First-principles data

crystal, system, functional, remark, result
OH-terminated amorphous HfO2 (6.7 OH nm⁻²), "reaction [C3H7O]* + Hf(NMe2)4 → NMe2* + [C3H7O]Hf(NMe2)3 (Hf(NMe2)4 = tetrakis(dimethylamido)hafnium) at a full inhibitor layer of isopropanol (bound by iPrOH + OH* → C3H7O* + H2O; 5.0 per nm²), less one molecule per cell,, 1.19 nm² cell", ωB97M-V//r²SCAN+rVV10, not checked against measurements; one patch of a glass that a learned potential made, "reaction energy from the separated reactants to the adsorbed products -0.24 eV; reaction energy to the fully separated products, referenced to the separated reactants 0.52 eV"
Si(100)-(2×1) with Cl-Si-Si-Cl surface dimers (one Cl per dimer atom), "reaction Cl* + HfCp(NMe2)3 → NMe2* + Hf(C5H5)Cl(NMe2)2 (HfCp(NMe2)3 = (cyclopentadienyl)tris(dimethylamido)hafnium), 1.18 nm² cell", r²SCAN+rVV10, not checked against measurements, "reaction energy from the separated reactants to the adsorbed products -1.37 eV; reaction energy to the fully separated products, referenced to the separated reactants -0.90 eV; energy of desorption of the volatile product 0.48 eV"
"amorphous Si3N4 with 4.3 NH2 and 4.3 NH per nm², carrying the product of N-H* + Ru(acac)3 → N-Ru(acac)2* + Hacac", "reaction Ru(acac)2* + H2 → RuH(acac)* + Hacac, 2.33 nm² cell", r²SCAN+rVV10, not checked against measurements; its edge-sharing tetrahedra may be unusually reactive; one patch of a glass that a learned potential made; the slab has a lower form, "reaction energy from the separated reactants to the adsorbed products 0.71 eV; reaction energy to the fully separated products, referenced to the separated reactants 1.90 eV; energy of desorption of the volatile product 1.19 eV"
"TiN (100), bare", "reaction Mo(CO)6 → Mo(CO)5* + CO* at a full inhibitor layer of 1,3-dimethylimidazol-2-ylidene (bound by IMe → C5H7N2* + ½ H2; 3.4 per nm²), 1.78 nm² cell", optB88-vdW//r²SCAN+rVV10, "not checked against measurements; a product has no bond to the surface, and might desorb; its electronic state is in doubt", reaction energy from the separated reactants to the adsorbed products -0.89 eV
bare W(110), "reaction CH3S* + H2 → MeSH + H* at a full inhibitor layer of methanethiol (bound by MeSH → CH3S* + ½ H2; 8.1 per nm²), 1.48 nm² cell", rev-vdW-DF2//r²SCAN+rVV10, r2SCAN+rVV10 missed its lab check on layers' densities and losses, "reaction energy from the separated reactants to the adsorbed products 0.69 eV; reaction energy to the fully separated products, referenced to the separated reactants 0.73 eV; energy of desorption of the volatile product 0.04 eV"
amorphous MoO3 with 4.1 OH per nm² (a model of molybdenum's native oxide), "reaction O-[C4H12NSi]* + Hf(NMe2)4 → O-Hf(NMe2)3* + [C4H12NSi]NMe2 (Hf(NMe2)4 = tetrakis(dimethylamido)hafnium) at a full inhibitor layer of bis(dimethylamino)dimethylsilane (bound by SiMe2(NMe2)2 + H* → SiC4H12N* + C2H7N; 2.0 per nm²), 1.46 nm² cell", rev-vdW-DF2//r²SCAN+rVV10, not checked against measurements; one patch of a glass that a learned potential made, "reaction energy to the fully separated products, referenced to the separated reactants -0.07 eV"
bare cubic-phase TaN(100) with a distortion, "reaction aniline → C6H6N* + H* (by C-H scission, on the surface's metal atoms), 1.54 nm² cell", optB88-vdW//r²SCAN+rVV10, not checked against measurements; a structure isn't fully relaxed; its electronic state is in doubt; the ideal slab's distortion is peculiar to this cell, "E(adsorbed products) − E(separated reactants), with the surface annealed -2.31 eV"
clean (110) surface of molybdenum, "reaction MoCl5 → MoCl4* + Cl* at a full inhibitor layer of hexanethiol (bound by HexSH → C6H13S* + ½ H2; 5.9 per nm²), 1.54 nm² cell", r²SCAN+rVV10, "not checked against measurements; the inhibitors move aside, over an unknown barrier", reaction energy from the separated reactants to the adsorbed products -1.16 eV
clean (0001) surface of ruthenium, "reaction C8H18O3P* + H2O → OctPO3H2 + OH* at a full inhibitor layer of octylphosphonic acid (bound by OctPO3H2 → PC8H18O3* + ½ H2; 5.7 per nm²), 1.57 nm² cell", RPBE//r²SCAN+rVV10, r2SCAN+rVV10 missed its lab check on layers' densities and losses; other bonds change too; the gaseous product is hardly bound there, reaction energy from the separated reactants to the adsorbed products 2.16 eV
clean (111) surface of copper, "reaction [C4H9S]* + TiBr4 → Br* + [C4H9S]TiBr3 at a full inhibitor layer of butanethiol (bound by BuSH → C4H9S* + ½ H2; 6.1 per nm²), less one molecule per cell,, 1.48 nm² cell", rev-vdW-DF2//r²SCAN+rVV10, not checked against measurements, "reaction energy to the fully separated products, referenced to the separated reactants 0.96 eV"
amorphous Al2O3 with 7.2 OH per nm², "reaction O-H* + AsH3 → O-AsH2* + H2 (with that O pulled off the surface in the product's settled form, so that the unit has no bond to the surface), 1.11 nm² cell", optB88-vdW//r²SCAN+rVV10, "not checked against measurements; a product has no bond to the surface, and might desorb; includes a surface proton's move; one patch of a glass that a learned potential made; the slab has a lower form", "reaction energy from the separated reactants to the adsorbed products 0.15 eV; reaction energy to the fully separated products, referenced to the separated reactants 0.29 eV; reaction energy from the separated reactants to the separated products, with the surface annealed -0.07 eV; energy of desorption of the volatile product 0.14 eV"
"native oxide of tungsten, modeled as amorphous WO3 with 4.1 OH per nm²", "reaction O-[C6H11]* + HfCl4 → O-HfCl3* + [C6H11]Cl at a full inhibitor layer of 3-hexyne (bound by hexyne + H* → C6H11*; 2.7 per nm²), less one molecule per cell,, 1.46 nm² cell", optB88-vdW//r²SCAN+rVV10, not checked against measurements; one patch of a glass that a learned potential made; other bonds change too, "reaction energy from the separated reactants to the adsorbed products -0.97 eV; reaction energy to the fully separated products, referenced to the separated reactants -0.17 eV"
Ge(100)-(2×1) with H-Ge-Ge-H surface dimers (one H per dimer atom), "reaction PH2(tBu) → PH2* + tBu* (PH2(tBu) = (tert-butyl)phosphine), 1.28 nm² cell", HSE06-D3(BJ)//r²SCAN+rVV10, not checked against measurements, reaction energy from the separated reactants to the adsorbed products 0.88 eV
"hydroxylated hexagonal La2O3(0001), with 10.0 OH per nm²", "reaction HfCl4 → HfCl3* + Cl* at a full inhibitor layer of butanethiol (bound by BuSH + OH* → C4H9S* + H2O; 5.8 per nm²), less one molecule per cell,, 1.20 nm² cell", HSE06-D3(BJ)//r²SCAN+rVV10, "not checked against measurements; other bonds change too; the inhibitors move aside, over an unknown barrier; the slab has a lower form; the surface has many forms, and lower ones may exist", reaction energy from the separated reactants to the adsorbed products -1.81 eV
"Cu2O(100) with 5.6 bridging OH per nm² (a model of copper's native oxide), carrying the product of Ru(C6H6)(chd) → C12H13Ru* + H* (by C-H scission, and then H2O leaves to the gas, taking the surface's OH with it)", "reaction Ru(chd)(C6H5)* + H2 → Ru(C6H5)(H2)* + chd (with the co-reactant's H-H bond parted), 1.43 nm² cell", HSE06-D3(BJ)//r²SCAN+rVV10, not checked against measurements; the precursor's own reaction is doubtful, "reaction energy from the separated reactants to the adsorbed products 0.41 eV; reaction energy to the fully separated products, referenced to the separated reactants 1.26 eV; energy of desorption of the volatile product 0.86 eV"
clean (0001) surface of cobalt, "reaction Mo(PhEt)2 → Mo(PhEt)* + PhEt* (Mo(PhEt)2 = bis(ethylbenzene)molybdenum), 1.47 nm² cell", r²SCAN+rVV10, not checked against measurements; a structure isn't fully relaxed, reaction energy from the separated reactants to the adsorbed products -3.21 eV